Simulation summary

(101̄4)[12̄10] symmetric tilt grain boundary in hcp Ru; RPBE (remark: not checked against measurements); work of separation of the interface: 3.86 J m⁻²
Σ33 (225)[11̄0] CSL symmetric tilt grain boundary in Cu (fcc); RPBE (remark: not checked against measurements; the work of separation may be too high; may not be converged; may depend on the cell's size); work of separation of the interface: 2.20 J m⁻²
the Σ3 (110) twist grain boundary in fcc Rh; r2SCAN (remark: not checked against measurements; the cut leaves faces that lie above the crystal's plain ones); work of separation of the interface: 4.30 J m⁻²
bcc Mo Σ3[11̄0](332̄)/(1̄ 1̄ 14) ATGB; PBEsol (remark: not checked against measurements); work of separation of the interface: 5.72 J m⁻²